Calculated properties

formula	theory	nearest surface Mo distance from adsorbate C [Å]	nearest surface Mo distance from adsorbate O [Å]	maximum C–C bond distance in the adsorbate [Å]	C-O bond length of the adsorbed species [Å]
adsorbed CHCHC(O)CCHC on Mo(110)	rev-vdW-DF2	2.00	2.10	1.49	1.38